DFT results

AuPdRhPu (#47)
functional: DFT (r2SCAN)
density of states at the Fermi energy: 0.45 per eV per atom

Zr3La4O12 (#1)
functional: DFT (r2SCAN)
C24: 38.6 GPa
C25: 13.0 GPa
C26: 2.0 GPa
C34: 20.0 GPa
C35: 16.7 GPa
C36: 5.2 GPa

SnRb4O4 (#2)
functional: DFT (r2SCAN)
hole mass along an axis tilted 12° from [110]: 4.0 m₀
hole mass along an axis tilted 11° from [1−11]: 6.9 m₀
hole mass along an axis tilted 21° from [10−1]: 19 m₀

Ba2Fe2Ge2N (C2/m)
functional: DFT (r2SCAN)
ħω_p: 1.79 eV
root mean square (RMS) electron velocity on the Fermi surface: 2.55 ×10⁵ m/s
resistivity–mean free path product (ρλ): 46.2 ×10⁻¹⁶ Ω m²
minimum plasma frequency: 1.05 eV
highest plasma frequency ωp in any direction: 2.45 eV
product of bulk resistivity and mean free path (ρ0λ) along the optimal axis: 26.9 ×10⁻¹⁶ Ω m²

NpSc2Rb2Te6 (#12)
functional: r2SCAN+rVV10 shifted to the HSE06 gap
refractive index at 589 nm nearly normal to the ab plane: 2.68
RI at 589 nm (vibration direction 29° from b): 3.05
RI at 589 nm (vibration direction 29° from a): 3.33

ZrTaNb (I4mm)
functional: DFT (r2SCAN)
reflectance (λ = 450 nm): 49 %
reflectance (λ = 550 nm): 55 %
reflectance (λ = 633 nm): 61 %
reflectance (λ = 650 nm): 63 %

ordered Mg0.5Cd0.5Se (#122)
functional: r2SCAN+rVV10
density-of-states mass of conduction electrons: 0.18 m₀
Nc at 300 K: 1.9e+18 cm^-3
CB1–CB2 separation: 1.44 eV
effective mass of holes: 1.0 m₀
m*_DOS,h: 2.4 m₀
hole effective density of states (Nv) at 300 K: 9.1e+19 cm^-3

Al11Ba3 (#71)
functional: DFT (r2SCAN)
Ba 5p PDOS per atom integrated over occupied states: 5.9
Ba 5p-band center vs. EF (occupied states): -13.29 eV
Al 3p PDOS per atom integrated over occupied states: 2.3
Al 3p-band center vs. EF (occupied states): -2.76 eV

Li2CePN (I4/mcm)
functional: DFT (r2SCAN)
lithium electric field gradient (Vzz): -0.199 ×10²¹ V/m²
EFG asymmetry (Li): 0.14
Li quadrupolar coupling magnitude: 0.193 MHz
highest nuclear quadrupole resonance frequency of lithium: 0.097 MHz
phosphorus electric field gradient (Vzz): -0.24 ×10²¹ V/m²
EFG asymmetry (P): 0.00

VNb2Ba3O9 (#164)
functional: hybrid DFT (HSE06)
theoretical smallest valence-to-conduction band separation at the same k-point: 1.61 eV

Ba4NiRhZn2 (P-6m2)
functional: r2SCAN+rVV10
Ba 5p PDOS per atom integrated over occupied states: 6.0
Ba 5p-band center vs. EF (occupied states): -14.13 eV
Ni 3d PDOS per atom integrated over occupied states: 9.2
Ni 3d-band center vs. EF (occupied states): -1.36 eV
Rh 4d PDOS per atom integrated over occupied states: 9.0
Rh 4d-band center vs. EF (occupied states): -1.92 eV

Pt4Ni3B2 (#12)
functional: DFT (r2SCAN)
CIELAB lightness L*: 81
CIELAB a*: 1
yellowness (b*): 4
CIELAB chroma C*: 4

YSc3Fe (Pm-3m)
functional: DFT (r2SCAN)
interband imaginary permittivity ε″ at 0.5 eV: 45
interband imaginary permittivity ε″ at 0.75 eV: 27
interband imaginary permittivity ε″ at 1 eV: 17
interband imaginary permittivity ε″ at 1.25 eV: 17
interband imaginary permittivity ε″ at 1.5 eV: 18
interband imaginary permittivity ε″ at 2 eV: 18

BiCuTi (#51)
functional: r2SCAN+rVV10
C_abs/V of a small sphere in water (400–700 nm): 13 μm²/μm³
C_abs/V of a small sphere in water (700–1350 nm): 4.1 μm²/μm³

ReY2C2 (#62)
functional: DFT (r2SCAN)
interband imaginary permittivity ε″ at 0.5 eV: 23
interband imaginary permittivity ε″ at 0.75 eV: 19
interband imaginary permittivity ε″ at 1 eV: 16
interband imaginary permittivity ε″ at 1.25 eV: 15
interband imaginary permittivity ε″ at 1.5 eV: 17
interband imaginary permittivity ε″ at 2 eV: 13

Al7Ir4Mg3 (#12)
functional: DFT (r2SCAN)
Fermi-level DOS including spin-orbit effects: 0.31 per eV per atom
cohesion energy calculated with SO coupling: 4.64 eV/atom

TaAm3NaO6 (#167)
functional: DFT (r2SCAN)
total magnetic moment per atom: 0.0 Bohr magnetons per atom

Cd2KP3O10 (#11)
functional: DFT (r2SCAN)
K 3p PDOS per atom integrated over occupied states: 6.0
occupied K 3p band center relative to the valence band maximum: -11.03 eV
Cd 4d PDOS per atom integrated over occupied states: 10
occupied Cd 4d band center relative to the valence band maximum: -5.83 eV
P 3p PDOS per atom integrated over occupied states: 1.1
occupied P 3p band center relative to the valence band maximum: -5.41 eV

Ru5ZrHf2B2 (#127)
functional: DFT (r2SCAN)
Zr quadrupolar coupling magnitude: 0.942 MHz
highest nuclear quadrupole resonance frequency of zirconium: 0.283 MHz
boron electric field gradient (Vzz): 0.09 ×10²¹ V/m²
EFG asymmetry (B): 0.04
B quadrupolar coupling magnitude: 0.092 MHz
highest nuclear quadrupole resonance frequency of boron: 0.046 MHz

YbPtIn4 (Cmcm)
functional: DFT (r2SCAN)
avg. Bader charge (Yb): 1.39 e
avg. Bader charge (Pt): -1.52 e
avg. Bader charge (In): 0.03 e

LaSrSbTe (#160)
functional: r2SCAN+rVV10
La 5d PDOS per atom integrated over occupied states: 1.9
La 4f PDOS per atom integrated over occupied states: 0.2
occupied La 4f band center relative to the valence band maximum: -1.00 eV
Sb 5s PDOS per atom integrated over occupied states: 1.6
occupied Sb 5s band center relative to the valence band maximum: -7.93 eV
Sb 5p PDOS per atom integrated over occupied states: 4.3

RhAg8 (I4/mmm)
functional: DFT (r2SCAN)
CIELAB lightness L*: 89
CIELAB a*: -1
yellowness (b*): 6
CIELAB chroma C*: 6

Sc5Ca (#8)
functional: DFT (r2SCAN)
closest Sc–Sc contact distance: 3.18 angstrom
dNN(Ca–Sc): 3.30 angstrom

CuPS3 (C2/m)
functional: r2SCAN+rVV10
(ρλ)_max (worst transport axis): 124 ×10⁻¹⁶ Ω m²
degree of transport spin polarisation: -54 %